Calculated properties

PBE run on B1 AlP finished: theoretical density = 2.943 g/cm³, average nearest-neighbor distance ⟨d_NN⟩ = 2.538 Å, cell length a = 5.076 Å, mean distance d_avg of the 6 nearest atoms from the P site = 2.538 Å [expt.: AlP (zincblende, F-43m): density 2.38 g/cm³]
SevenNet-0 (machine-learned potential) run on Bi2PbTe4 in I-4m2 finished: formation energy per atom = -0.22 eV per atom [expt.: Bi2PbTe4 (R-3m): formation enthalpy -168.5 kJ/mol, or -0.2495 eV/atom (298 K)]
HSE06 run on ordered PbS0.5Se0.5, freestanding sheet, +0.5% biaxial strain in its plane finished: computed direct band gap = 1.844 eV
HSE06 run on ordered In0.5Ga0.25Al0.25As in Pmm2 finished: computed direct band gap = 1.133 eV
PBE+D3(BJ) run on GaSb3Se3Te3 in P3m1 finished: formation energy per atom = -0.23 eV per atom
rev-vdW-DF2 run on CdMoCl6 in R-3m finished: theoretical density = 2.751 g/cm³, average nearest-neighbor distance ⟨d_NN⟩ = 2.424 Å, cell length a = 11.60 Å, c = 6.547 Å, mean distance d_avg of the 6 nearest atoms from the Mo site = 2.389 Å
r2SCAN run on KMgNiO6I in P312, +3.6% biaxial strain in the (0001) plane finished: largest atomic spin magnetic moment = 1.663 μB, direction-averaged in-plane stress σ_ip (positive for tension) = 8.359 GPa
r2SCAN run on Ni2PtCuAl2 in P-4m2 finished: electronic density of states near the Fermi level (within about 0.2 eV) = 0.589 states/eV per atom